Computed values

monoclinic (P21/c) HfO2 with Co on 6.25% of the cation sites and compensating vacancies on 3.12% of the O sites, stress-free, one quasi-random Hf30Co2O62 cell / r²SCAN+rVV10 / average Bader charge of Co 1.36 e / average Bader charge of Hf 2.72 e / average Bader charge of O -1.36 e
Pca2₁ ZrO2 with 9.38% Co on cation sites, compensated by vacancies on 4.69% of O sites, no applied stress, one SQS realization with cell contents Zr29Co3O61 / r²SCAN+rVV10 / average Bader charge of Co 1.37 e / average Bader charge of Zr 2.68 e / average Bader charge of O -1.34 e